crystal; system; method; remark; lg(k/s⁻¹) for passage through the transition state at 100 °C; lg(k/s⁻¹) for passage through the transition state at 200 °C; lg(k/s⁻¹) for passage through the transition state at 300 °C; lg(k/s⁻¹) for passage through the transition state at 400 °C
a-SiO₂ slab with a surface OH concentration of 4.1 per nm²; "reaction O-H* + O-PO(OMe)2* → (O)2PO(OMe)* + MeOH (later ligand exchange; following O-H* + PO(OMe)3 → O-PO(OMe)2* + MeOH; the grafted P is bonded to one O of the surface), simulation cell of area 1.45 nm²"; transition-state theory on r2SCAN+rVV10; "this method missed its lab check on barriers; one patch of a glass that a learned potential made"; -16.9; -11.0; -7.1; -4.4